Calculated properties

Formula  Space group  System  experiment  Functional  Result
Sb3AsS6  Cm, #8  non-spin-polarized  -  r2SCAN+D4  density 4.29 g/cm³
ordered Mg0.8Cd0.2Te  I-4, #82  -  -  r2SCAN+rVV10  density 4.19 g/cm³; energy above competing phases 2 meV/atom; cohesive energy 3.04 eV/atom
kyawthuite (BiSbO4)  C2/c, #15  -  -  r2SCAN  density 8.29 g/cm³; energy above competing phases -72 meV/atom; cohesive energy 4.18 eV/atom
titanium gallium hydride Ti3GaH  Pm-3m, #221  -  -  r2SCAN  density 5.43 g/cm³; energy above competing phases -4 meV/atom; cohesive energy 4.30 eV/atom; states at Fermi level 0.77 per eV per atom
Eu3Rh  Pnma  -  -  r2SCAN  density 7.52 g/cm³; energy above competing phases -3 meV/atom; cohesive energy 3.33 eV/atom; states at Fermi level 0.91 per eV per atom
cesium indium antimonide Cs2In7Sb  P4mm, #99  -  -  r2SCAN+rVV10  density 6.12 g/cm³; energy above competing phases 13 meV/atom; cohesive energy 2.57 eV/atom; states at Fermi level 0.27 per eV per atom
intermetallic Cu8Ag  I4/mmm, #139  -  -  r2SCAN  density 9.39 g/cm³; energy above competing phases 52 meV/atom; cohesive energy 3.73 eV/atom; states at Fermi level 0.29 per eV per atom
intermetallic La2Au  Pnma, #62  -  -  r2SCAN  density 8.58 g/cm³; energy above competing phases -5 meV/atom; cohesive energy 4.38 eV/atom; states at Fermi level 0.90 per eV per atom
C15 Cr2Ti  -  -  -  PBEsol  density 6.48 g/cm³; energy above competing phases -74 meV/atom; states at Fermi level 0.53 per eV per atom
iron thorium bromide FeTh3Br3  P21/m, #11  -  -  r2SCAN+rVV10  density 7.92 g/cm³; cohesive energy 5.10 eV/atom
LiNi3Ga4  R-3m  -  -  r2SCAN  density 7.87 g/cm³; energy above competing phases 55 meV/atom; cohesive energy 3.72 eV/atom; states at Fermi level 0.35 per eV per atom
barium gallium selenide BaGa2Se4  Cccm, #66  -  density 4.78 g/cm³ (SrAl2Se4 type, directly measured density)  r2SCAN  density 4.77 g/cm³; energy above competing phases -38 meV/atom; cohesive energy 3.83 eV/atom
copper germanide Cu8Ge  I4/mmm, #139  -  -  PBEsol  density 9.16 g/cm³; energy above competing phases 2 meV/atom; states at Fermi level 0.30 per eV per atom
MgBiS2Br  C2/m, #12  -  -  r2SCAN  density 5.20 g/cm³; energy above competing phases -20 meV/atom; cohesive energy 3.33 eV/atom
Ca7HgTa32O88  P312  -  -  r2SCAN  density 7.73 g/cm³; energy above competing phases 1 meV/atom; cohesive energy 7.22 eV/atom
Ca2Zn5Si  Cmcm  -  -  r2SCAN  density 4.77 g/cm³; energy above competing phases 44 meV/atom; cohesive energy 2.35 eV/atom; states at Fermi level 0.52 per eV per atom